DFT results

crystal	space group	method	largest atomic magnetic moment [Bohr magnetons]	magnetization [T]	energy of the lowest non-ferromagnetic order relative to the ferromagnetic state [meV per magnetic atom]	experimental value
Fe2O12S3	R-3, #148	DFT (r2SCAN)	3.98	0.00	-29	Fe2O12S3 (monoclinic, P21/c): ordered moment 4.52 μB (for Fe, 4.2 K, both Fe sites constrained equal, powder neutron diffraction)